Computed values

Compound	Symmetry	System	Functional	Theoretical smallest direct gap [eV]	expt.
NaInS2	R-3m, No. 166	+2.4% biaxial strain in the (0001) plane	DFT-PBE	1.818	-
TaSbO5	P2/m, No. 10	-	DFT-HSE06	3.211	-
SnSi2	I-4m2	-	GW (G0W0 from PBE)	0.751	-
Ge2Sc2Te5	P-3m1, No. 164	-	DFT (LDA)	0.847	-
zinc blende InSb	-	-	DFT-HSE06	0.207	band gap 0.18 eV (zincblende, 298 K)
B3AlN2P2	P3m1, No. 156	-	DFT-PBE	0.982	-
Na5Sb5P6H2	Cm, No. 8	+4.5% shear strain between [100] and [010]	HSE06@PBE	1.195	-
In4Te2SeS	-	sheet	DFT-PBEsol	0.982	-